Computed values

| Formula | Space group | System | Functional | Density of states within about 0.4 eV of the Fermi level [states/eV per atom] |
|---|---|---|---|---|
| ordered W0.6Mo0.4Si2 | I4/mmm, #139 | Sb(Si) center (site 2 of 5), 10% Sb doping | mBEEF | 0.207 |